Relaxed structures from a DFT study of these cases:
- a Ge dangling bond (backed by two Ge and one Si) with added OH near the interface of SiO2 on relaxed Si0.25Ge0.75(001)
- a Ge dangling bond (backed by two Ge and one Si) near the interface of SiO2 on relaxed Si0.25Ge0.75(001)

They can include metastable forms and reference structures, such as a clean host or a free molecule. Learned potentials proposed many of the starting structures, and made any amorphous part.

A periodic cell (Ge70H4O73Si66), relaxed in HSE06:
213
Lattice="11.2212 0 0 0 11.2212 0 0.0683 0.5976 30.4881" pbc="T T T"
O 10.525 5.577 0.102
O 11.164 0.291 0.38
Ge 6.71 1.195 0.49
Ge 1.63 7.324 0.515
O 5.522 9.365 0.477
O 3.643 11.159 0.46
Si 4.806 4.824 0.733
Si 6.683 6.382 0.743
Si 0.99 1.473 0.808
Si 10.099 10.357 0.843
Si 9.623 4.491 0.907
Si 5.91 8.384 1.721
Si 2.794 0.381 1.816
Ge 5.691 2.936 1.929
Ge 2.923 5.787 1.911
Ge 8.352 0.185 2.031
Ge 0.101 8.628 1.982
Ge 11.066 3.033 2.103
Ge 8.313 5.754 2.345
Ge 4.191 1.609 3.336
Ge 4.308 7.283 3.28
Ge 7.069 9.816 3.34
Ge 1.601 10.027 3.305
Ge 1.462 4.392 3.356
Ge 9.865 7.272 3.447
Ge 9.721 1.594 3.515
Ge 7.015 4.19 3.6
Ge 0.052 0.134 4.739
Si 2.925 8.629 4.748
Ge 5.601 11.304 4.691
Si 2.843 3 4.77
Ge 0.037 5.781 4.79
Ge 5.573 5.754 4.788
Si 8.488 8.614 4.849
Si 8.449 2.938 4.991
Ge 1.447 1.588 6.138
Ge 1.485 7.226 6.126
Ge 7.007 1.485 6.192
Si 4.185 4.369 6.176
Si 9.867 4.377 6.209
Ge 7.067 7.167 6.151
Si 4.24 9.975 6.16
Si 9.874 9.984 6.175
Ge 5.64 8.594 7.544
Ge 2.856 0.155 7.55
Ge 0.039 2.98 7.572
Ge 5.599 2.963 7.551
Ge 2.829 5.774 7.567
Ge 8.466 5.763 7.582
Ge 0.041 8.596 7.563
Ge 8.476 11.345 7.583
Ge 4.213 1.581 9.012
Ge 9.85 1.575 8.997
Ge 7.058 4.332 8.988
Ge 1.446 4.36 9.006
Ge 4.23 7.198 8.98
Ge 9.839 7.198 9.006
Ge 1.464 9.972 9.005
Ge 7.063 9.951 9
Si 2.852 2.996 10.401
Si 8.477 2.969 10.384
Ge 11.222 5.739 10.403
Ge 5.617 5.752 10.377
Si 2.865 8.585 10.395
Si 8.442 8.587 10.395
Ge 0.033 11.375 10.416
Ge 5.646 11.377 10.402
Si 9.813 9.96 11.739
Ge 1.47 1.611 11.799
Ge 7.09 1.599 11.787
Si 9.825 4.328 11.776
Si 4.219 4.368 11.766
Ge 1.458 7.156 11.757
Ge 7.035 7.181 11.77
Si 4.246 9.962 11.755
Ge 8.428 5.722 13.141
Ge 11.186 8.543 13.086
Ge 11.246 3.01 13.215
Ge 5.663 3.054 13.156
Ge 2.833 5.716 13.203
Ge 5.591 8.572 13.188
Ge 2.915 11.385 13.15
Ge 8.491 11.364 13.18
Ge 1.398 9.957 14.416
Ge 9.839 7.089 14.549
Ge 4.346 1.607 14.575
Ge 9.845 1.601 14.631
Ge 4.142 7.189 14.637
Ge 7.092 9.921 14.575
Ge 1.452 4.345 14.725
Ge 7.004 4.459 14.68
Si 8.512 8.526 15.925
Si 2.662 8.597 15.919
Ge 0.092 11.349 15.942
Si 2.89 2.873 16.036
Si 8.433 3.019 15.984
Ge 5.762 11.369 15.991
Ge 11.242 5.819 16.13
Ge 5.572 5.918 16.137
Ge 3.773 10.376 17.023
Si 2.049 0.867 17.114
Si 10.315 9.515 17.095
Si 7.217 1.555 17.336
Si 0.831 7.837 17.254
Si 4.27 4.294 17.374
Si 7.07 7.383 17.424
Ge 9.915 4.202 17.483
H 10.934 3.156 17.962
O 8.414 0.908 18.288
O 7.763 6.272 18.376
Si 5.547 2.668 18.534
O 3.307 5.076 18.494
O 6.498 8.536 18.458
H 3.976 10.02 18.494
O 9.89 9.948 18.629
O 1.862 0.823 18.773
O 1.013 7.708 18.904
O 4.364 1.61 18.961
Si 8.891 5.494 19.224
Si 9.01 11.083 19.367
Si 2.932 1.595 19.71
O 0.907 5.227 19.651
Si 2.396 4.633 19.757
O 9.951 6.594 19.785
O 2.291 3.052 19.854
O 6.213 3.176 19.919
Si 6.659 9.156 19.947
Si 0.329 6.705 19.973
O 7.714 10.371 20.03
O 9.975 0.607 20.455
O 8.153 4.816 20.505
O 5.216 9.691 20.48
Si 6.71 4.259 20.985
O 7.147 8.011 21
O 5.591 5.421 21.055
O 3.191 1.002 21.173
O 2.998 5.136 21.154
O 3.989 7.517 21.279
O 0.67 7.156 21.481
Si 4.234 5.982 21.71
Si 4.431 9.003 21.728
Si 10.57 11.468 21.928
O 3.139 9.84 22.19
O 10.07 9.957 22.167
O 0.957 11.462 22.174
O 6.856 3.491 22.384
Si 2.564 11.352 22.365
Si 6.938 8.004 22.607
O 5.549 8.81 22.911
O 9.91 1.243 23.007
Si 0.508 6.91 23.065
O 6.885 6.494 23.161
O 4.215 5.83 23.318
O 11.022 5.497 23.381
O 8.156 8.683 23.367
Si 9.672 9.15 23.493
O 10.759 8.007 23.72
O 3.101 0.653 23.801
O 1.93 6.999 23.808
Si 6.576 3.05 23.904
O 5.204 2.223 24.054
O 7.728 2.011 24.347
Si 9.337 1.959 24.331
O 9.857 3.462 24.323
Si 3.207 6.305 24.492
Si 10.128 4.997 24.63
Si 7.166 5.927 24.655
O 6.566 4.422 24.785
O 8.766 5.84 24.821
O 9.665 10.073 24.781
Si 4.089 1.382 24.861
O 2.799 5.012 25.351
O 3.932 7.386 25.444
O 9.831 1.229 25.689
O 3.203 2.441 25.686
O 6.523 6.987 25.707
O 4.758 11.579 25.939
O 10.948 5.129 26.005
Si 10.235 10.919 25.987
O 0.628 10.771 26.088
Si 3.213 3.874 26.406
Si 5.189 7.592 26.44
O 5.223 9.16 26.861
O 4.638 4.19 27.092
Si 4.527 10.588 27.215
O 9.605 10.329 27.356
O 2.916 10.446 27.387
Si 1.428 11.031 27.471
O 2.163 3.835 27.605
Si 10.701 5.054 27.588
O 1.305 1.374 27.789
O 5.009 6.711 27.782
O 9.204 5.562 27.952
O 10.921 3.536 28.145
Si 5.224 5.168 28.229
O 0.551 6.066 28.269
Si 1.16 2.858 28.379
O 6.781 4.752 28.359
O 0.667 10.208 28.648
O 5.059 11.17 28.647
Si 10.316 9.754 28.686
O 10.343 8.155 28.829
Si 8.055 5.424 29.079
Si 0.142 7.059 29.48
H 2.55 9.516 29.615
O 4.507 4.99 29.665
O 7.529 6.825 29.747
H 7.495 2.35 29.754
O 1.554 2.82 29.934
O 9.53 10.381 29.938
O 8.656 4.474 30.264
O 2.95 8.99 30.312
Si 5.148 11.358 30.284

A periodic cell (Ge70H4O73Si66, charge -1, net moment 1 μB), relaxed in HSE06:
213
Lattice="11.2212 0 0 0 11.2212 0 0.0683 0.5976 30.4881" pbc="T T T"
O 10.595 5.555 0.132
O 11.152 0.276 0.396
Ge 6.565 1.098 0.418
O 3.35 10.687 0.413
O 5.56 9.322 0.495
Ge 1.662 7.47 0.606
Si 1.01 1.429 0.801
Si 4.835 4.834 0.797
Si 6.723 6.379 0.816
Si 9.666 4.475 0.915
Si 10.046 10.391 0.888
Si 2.768 0.235 1.777
Si 5.963 8.385 1.789
Ge 5.786 2.932 1.906
Ge 2.93 5.833 1.921
Ge 8.301 0.286 2.006
Ge 0.039 8.649 2.034
Ge 11.104 3.004 2.11
Ge 8.353 5.708 2.384
Ge 4.221 1.571 3.23
Ge 4.322 7.294 3.317
Ge 1.483 4.386 3.356
Ge 7.125 9.86 3.35
Ge 1.552 10.023 3.363
Ge 9.731 1.583 3.529
Ge 9.849 7.256 3.498
Ge 6.991 4.2 3.641
Si 2.864 2.948 4.725
Ge 5.598 11.303 4.669
Ge 0.042 0.151 4.789
Ge 0.05 5.764 4.803
Ge 5.584 5.775 4.83
Si 2.922 8.635 4.77
Si 8.477 8.614 4.881
Si 8.459 2.946 4.998
Ge 1.488 7.218 6.138
Ge 7.006 1.483 6.181
Ge 1.461 1.597 6.152
Si 4.183 4.343 6.157
Si 9.868 4.377 6.227
Ge 7.059 7.185 6.195
Si 4.245 9.99 6.167
Si 9.869 9.981 6.202
Ge 5.602 2.959 7.547
Ge 2.862 0.16 7.562
Ge 0.043 2.982 7.583
Ge 2.831 5.752 7.562
Ge 8.467 5.768 7.597
Ge 0.042 8.591 7.577
Ge 5.626 8.612 7.568
Ge 8.462 11.345 7.592
Ge 4.215 1.588 9.02
Ge 9.844 1.577 9
Ge 7.053 4.331 8.991
Ge 1.442 4.362 9.019
Ge 4.22 7.192 8.981
Ge 9.835 7.201 9.021
Ge 1.465 9.973 9.011
Ge 7.053 9.962 9.02
Si 2.849 2.999 10.41
Si 8.471 2.971 10.389
Ge 11.215 5.742 10.414
Ge 5.611 5.753 10.379
Si 2.857 8.58 10.401
Si 8.434 8.592 10.407
Ge 0.026 11.374 10.419
Ge 5.639 11.386 10.418
Si 9.806 9.965 11.747
Ge 1.461 1.612 11.802
Ge 7.083 1.606 11.797
Si 9.815 4.332 11.783
Si 4.211 4.373 11.773
Ge 1.447 7.16 11.766
Ge 7.025 7.182 11.775
Si 4.236 9.963 11.759
Ge 11.174 8.546 13.093
Ge 11.234 3.011 13.218
Ge 5.652 3.059 13.162
Ge 2.819 5.719 13.206
Ge 8.416 5.725 13.151
Ge 5.581 8.575 13.191
Ge 2.901 11.383 13.154
Ge 8.482 11.37 13.184
Ge 1.382 9.96 14.424
Ge 4.333 1.609 14.574
Ge 9.832 1.605 14.636
Ge 9.825 7.098 14.558
Ge 4.122 7.198 14.635
Ge 7.08 9.927 14.576
Ge 1.435 4.35 14.725
Ge 6.988 4.46 14.686
Si 8.498 8.538 15.933
Si 2.645 8.6 15.928
Ge 0.074 11.352 15.949
Si 2.869 2.872 16.03
Si 8.416 3.018 15.991
Ge 5.747 11.37 15.992
Ge 11.23 5.826 16.136
Ge 5.546 5.924 16.13
Ge 3.759 10.379 17.027
Si 2.033 0.866 17.114
Si 10.298 9.526 17.114
Si 7.193 1.556 17.341
Si 0.815 7.845 17.267
Si 4.236 4.304 17.361
Si 7.036 7.395 17.406
Ge 9.895 4.209 17.482
H 10.907 3.166 17.981
O 8.369 0.916 18.325
O 7.726 6.282 18.358
O 6.457 8.546 18.442
Si 5.518 2.684 18.515
O 3.257 5.075 18.477
H 3.956 10.034 18.5
O 9.879 9.974 18.648
O 1.844 0.819 18.774
O 1.003 7.715 18.92
O 4.339 1.631 18.967
Si 8.862 5.514 19.202
Si 8.977 11.087 19.393
O 0.857 5.229 19.645
Si 2.906 1.603 19.71
Si 2.346 4.633 19.739
O 9.916 6.626 19.753
O 2.245 3.053 19.85
O 6.2 3.206 19.886
Si 6.621 9.144 19.938
Si 0.291 6.712 19.971
O 7.691 10.344 20.045
O 9.919 0.616 20.5
O 8.125 4.856 20.494
O 5.186 9.69 20.484
Si 6.679 4.295 20.953
O 5.542 5.442 21.015
O 7.087 7.972 20.969
O 2.95 5.144 21.133
O 3.173 1.012 21.172
O 3.93 7.527 21.277
O 0.6 7.145 21.491
Si 4.186 5.987 21.688
Si 4.4 9.003 21.732
Si 10.543 11.486 21.965
O 3.126 9.859 22.209
O 10.049 9.979 22.222
O 0.936 11.471 22.154
O 6.829 3.527 22.347
Si 2.539 11.369 22.367
Si 6.901 7.958 22.579
O 5.523 8.778 22.903
O 9.933 1.27 23.064
O 6.848 6.453 23.144
Si 0.446 6.893 23.075
O 4.176 5.809 23.292
O 8.139 8.62 23.306
O 10.941 5.487 23.391
Si 9.626 9.137 23.516
O 10.738 8.015 23.748
O 3.047 0.691 23.803
O 1.882 6.948 23.789
Si 6.536 3.054 23.852
O 5.163 2.228 23.957
O 7.692 2.024 24.279
Si 9.295 1.96 24.378
O 9.859 3.446 24.465
Si 3.155 6.247 24.47
Si 7.121 5.896 24.645
Si 10.1 5.004 24.687
Si 4.09 1.397 24.829
O 6.51 4.399 24.767
O 8.713 5.815 24.842
O 9.499 10.028 24.819
O 2.756 4.945 25.311
O 3.866 7.313 25.44
O 9.659 1.182 25.744
O 3.278 2.441 25.734
O 6.463 6.951 25.687
O 4.82 11.581 25.847
O 10.949 5.239 26.028
O 0.483 10.776 26.03
Si 10.089 10.875 26.021
Si 3.231 3.886 26.428
Si 5.136 7.575 26.398
O 5.153 9.154 26.719
O 4.636 4.309 27.09
O 2.824 10.512 27.088
Si 4.442 10.575 27.072
O 9.524 10.26 27.398
Si 1.348 11.058 27.372
O 2.188 3.836 27.626
Si 10.731 5.146 27.625
O 1.236 1.411 27.678
O 4.981 6.805 27.82
O 9.232 5.656 27.973
O 10.935 3.61 28.137
O 6.801 4.864 28.334
Si 5.235 5.244 28.262
O 0.605 6.128 28.31
Si 1.143 2.863 28.356
O 0.64 10.264 28.589
O 4.898 11.039 28.572
Si 10.313 9.762 28.726
O 10.387 8.171 28.912
Si 8.078 5.496 29.097
H 4.134 8.318 29.149
Si 0.215 7.1 29.563
O 3.624 9.029 29.556
O 4.536 5.064 29.697
O 7.537 6.878 29.792
O 1.548 2.754 29.902
H 7.64 2.411 29.951
Si 4.434 10.391 30.018
O 9.525 10.39 29.971
O 8.688 4.528 30.251

A periodic cell (Ge70H4O73Si66, charge -2), relaxed in HSE06:
213
Lattice="11.2212 0 0 0 11.2212 0 0.0683 0.5976 30.4881" pbc="T T T"
O 10.517 5.53 0.141
O 3.447 10.865 0.346
O 11.168 0.263 0.425
Ge 6.589 1.099 0.417
Ge 1.749 7.534 0.546
O 5.561 9.409 0.535
Si 1.003 1.44 0.811
Si 4.787 4.832 0.795
Si 6.669 6.382 0.804
Si 9.612 4.458 0.937
Si 10.069 10.358 0.889
Si 2.797 0.264 1.743
Si 5.922 8.395 1.766
Ge 5.777 2.932 1.895
Ge 2.841 5.806 1.887
Ge 8.304 0.246 2.002
Ge 0.066 8.583 1.985
Ge 11.075 2.996 2.127
Ge 8.305 5.721 2.389
Ge 4.224 1.57 3.235
Ge 4.282 7.249 3.28
Ge 7.114 9.828 3.348
Ge 1.557 9.999 3.307
Ge 1.481 4.354 3.367
Ge 9.719 1.554 3.529
Ge 9.848 7.251 3.473
Ge 6.976 4.189 3.642
Si 2.854 2.924 4.736
Si 2.915 8.617 4.741
Ge 5.595 11.286 4.663
Ge 0.051 0.121 4.763
Ge 0.034 5.744 4.789
Ge 5.558 5.763 4.817
Si 8.476 8.591 4.875
Si 8.449 2.93 4.992
Ge 1.456 1.565 6.149
Ge 1.476 7.205 6.118
Ge 6.998 1.468 6.178
Si 4.172 4.329 6.157
Si 9.862 4.361 6.221
Ge 7.049 7.163 6.181
Si 4.236 9.967 6.151
Si 9.868 9.965 6.188
Ge 5.595 2.945 7.545
Ge 0.04 2.963 7.572
Ge 2.819 5.744 7.553
Ge 8.458 5.75 7.589
Ge 0.037 8.575 7.567
Ge 5.622 8.595 7.555
Ge 8.461 11.331 7.582
Ge 2.858 11.354 7.557
Ge 4.208 1.57 9.014
Ge 9.841 1.563 8.994
Ge 1.437 4.348 9.011
Ge 7.048 4.316 8.988
Ge 4.213 7.18 8.973
Ge 9.829 7.186 9.012
Ge 7.049 9.947 9.009
Ge 1.461 9.953 9.008
Si 2.845 2.986 10.404
Si 8.47 2.959 10.387
Ge 5.606 5.741 10.373
Ge 11.211 5.728 10.407
Si 2.856 8.566 10.4
Si 8.431 8.58 10.4
Ge 0.024 11.36 10.413
Ge 5.637 11.372 10.411
Si 9.804 9.953 11.741
Ge 1.459 1.6 11.798
Ge 7.081 1.593 11.791
Si 9.814 4.322 11.781
Si 4.209 4.361 11.768
Ge 1.444 7.145 11.761
Ge 7.021 7.171 11.77
Si 4.235 9.952 11.757
Ge 8.417 5.718 13.148
Ge 11.175 8.536 13.088
Ge 5.653 3.049 13.157
Ge 11.235 3.002 13.216
Ge 2.819 5.708 13.203
Ge 5.581 8.567 13.191
Ge 2.902 11.373 13.152
Ge 8.482 11.36 13.18
Ge 1.381 9.949 14.421
Ge 4.334 1.602 14.573
Ge 9.832 1.596 14.633
Ge 9.826 7.092 14.556
Ge 4.122 7.189 14.634
Ge 7.082 9.92 14.576
Ge 1.437 4.342 14.724
Ge 6.988 4.453 14.682
Si 8.505 8.536 15.933
Si 2.646 8.592 15.928
Ge 0.077 11.346 15.947
Si 2.874 2.87 16.031
Si 8.418 3.011 15.986
Ge 5.752 11.367 15.995
Ge 11.233 5.822 16.134
Ge 5.553 5.92 16.129
Ge 3.76 10.375 17.023
Si 2.035 0.864 17.11
Si 10.303 9.524 17.12
Si 7.201 1.555 17.345
Si 0.817 7.838 17.273
Si 4.246 4.3 17.362
Si 7.043 7.395 17.404
Ge 9.895 4.206 17.475
H 10.906 3.164 17.979
O 8.382 0.919 18.328
O 7.738 6.287 18.358
O 6.463 8.549 18.436
Si 5.527 2.682 18.52
O 3.272 5.075 18.48
H 3.952 10.029 18.498
O 9.887 9.977 18.654
O 1.848 0.818 18.77
O 1.007 7.706 18.926
O 4.346 1.621 18.95
Si 8.868 5.509 19.2
Si 8.986 11.091 19.4
O 0.871 5.218 19.642
Si 2.917 1.595 19.703
Si 2.363 4.629 19.744
O 2.264 3.049 19.847
O 9.927 6.611 19.759
O 6.19 3.198 19.903
Si 6.625 9.147 19.934
Si 0.302 6.697 19.979
O 7.693 10.35 20.041
O 9.923 0.623 20.508
O 8.126 4.844 20.482
O 5.187 9.69 20.474
Si 6.683 4.292 20.962
O 5.549 5.443 21.019
O 7.096 7.976 20.961
O 2.962 5.14 21.137
O 3.191 1.001 21.159
O 3.935 7.526 21.267
O 0.616 7.117 21.498
Si 4.194 5.99 21.696
Si 4.402 9.002 21.726
Si 10.555 11.499 21.975
O 3.125 9.856 22.196
O 10.081 9.983 22.218
O 0.95 11.497 22.151
O 6.852 3.535 22.356
Si 2.553 11.374 22.366
Si 6.913 7.968 22.574
O 5.53 8.78 22.89
O 9.935 1.278 23.072
O 6.88 6.462 23.131
Si 0.465 6.877 23.088
O 4.19 5.824 23.297
O 8.148 8.653 23.285
O 10.972 5.47 23.419
Si 9.644 9.139 23.509
O 10.737 7.998 23.731
O 3.076 0.696 23.787
O 1.9 6.955 23.799
Si 6.547 3.075 23.867
O 5.169 2.26 23.952
O 7.706 2.049 24.298
Si 9.309 1.964 24.401
O 9.888 3.444 24.504
Si 3.181 6.269 24.491
Si 7.138 5.923 24.647
Si 10.12 5.007 24.72
Si 4.113 1.4 24.829
O 6.519 4.427 24.769
O 8.731 5.819 24.836
O 9.539 10.026 24.811
O 2.79 4.963 25.328
O 3.893 7.354 25.43
O 3.265 2.436 25.714
O 6.487 7.004 25.656
O 9.673 1.165 25.751
O 4.877 11.591 25.81
O 0.525 10.783 26.017
Si 10.131 10.862 26.024
O 10.951 5.269 26.063
Si 3.23 3.871 26.434
Si 5.161 7.61 26.411
O 5.206 9.193 26.701
O 4.636 4.247 27.111
O 2.888 10.638 27.065
Si 4.515 10.62 27.093
O 9.573 10.223 27.387
Si 1.387 11.076 27.368
O 2.162 3.828 27.609
O 1.187 1.417 27.692
Si 10.724 5.162 27.665
O 5.016 6.756 27.765
O 9.215 5.654 27.991
O 10.909 3.612 28.143
O 6.8 4.823 28.336
Si 5.238 5.222 28.254
Si 1.117 2.871 28.362
O 0.6 6.111 28.374
O 5.07 11.253 28.503
O 0.69 10.24 28.563
Si 10.362 9.74 28.726
O 10.413 8.159 28.95
Si 8.059 5.474 29.11
O 3.887 9.302 29.219
O 4.534 5.053 29.689
Si 0.229 7.083 29.652
O 7.503 6.853 29.797
H 3.2 8.845 29.756
O 1.523 2.772 29.908
O 9.563 10.409 29.945
Si 4.566 10.583 29.946
H 7.671 2.401 29.957
O 8.642 4.498 30.271
